Calculated properties

InGaZnO4 (amorphous, quench rate = 3 K/ps), O atom (of a hydroxyl; neighbours Ga at 1.86 Å (which has 4 O), Zn at 1.95 Å (2 O); H at 0.993 Å; 0.99 Å from the defect) at interstitial H (charge -1; as a hydroxyl; nearest metals Ga at 2.4 Å, Zn at 2.5 Å, Ga at 2.5 Å, Zn at 2.7 Å and Zn at 2.8 Å) by HSE06 on r2SCAN geometries (remark: such values missed their lab check; a learned potential made the glass; it may ionize in a larger cell; metals trap two of the electrons, and in HSE06 such forms are almost never as stable as charge +1; includes a lasting rearrangement of the glass; the sign means little, as η is near 1) => quadrupole coupling C_Q of ¹⁷O -5.92 MHz, field-gradient asymmetry η 0.96